r2SCAN gives the B20 PtGa (100) surface a work function φ of 4.62 eV. r2SCAN gives the (310) surface of CaMn4C4 (space group I4/m) a work function φ of 3.90 eV. PBEsol gives the Heusler Co2TiSn (331) surface a work function φ of 3.94 eV. r2SCAN predicts that the Y2VMnC3 (31-2) surface (space group C2/m, no. 12) has a work function φ of 3.23 eV. r2SCAN predicts that the Sr8Ni4O15 (100) surface (space group C2/m, no. 12) has a work function φ of 3.44 eV. r2SCAN predicts that the MgIn2Sn2Sb2 (01-15) surface (space group R-3m, no. 166) has a work function φ of 4.53 eV. r2SCAN predicts that the FeAl (210) surface (space group P4/mmm, no. 123) has a work function φ of 4.30 eV. r2SCAN predicts that the FePtSi (112) surface (space group Pnma, no. 62) has a work function φ of 4.83 eV.